Crystal & Symmetry & Functional & Bulk elastic modulus [GPa] \\
\hline
orthorhombic TiMoGe & Pmm2, No. 25 & PBEsol & 185 \\
AlGa3N4 & Cm & PBEsol & 192 \\
Mg2AgAl & P63/mmc & PBEsol & 65 \\
tetragonal Cu$_2$HgSiS$_4$ & I-42m, No. 121 & PET-MAD-S 1.6 (machine-learned potential) & 74 \\
tetragonal Zr$_3$RuZn$_2$ & P4/mmm, No. 123 & PBEsol & 139 \\
tetragonal VNb$_2$W$_3$ & P4/mmm, No. 123 & PBEsol & 252 \\
orthorhombic YbWO$_4$ & Cmmm, No. 65 & PBEsol & 168 \\
BaSnWO6 & #149 & CHGNet 0.3.0+D3(BJ) (machine-learned potential) & 72 \\
PbCdSn2Se4 & P2/m & PBEsol & 58 \\
monoclinic Cs$_3$RbAg$_2$P$_2$ & Pm, No. 6 & PBEsol & 20 \\
tetragonal Ni$_2$CuAl & P4/mmm, No. 123 & SevenNet-l3i5 (machine-learned potential) & 176 \\
Br2 I2 O1 Rb1 Ta1 & #5 & rVV10 & 22 \\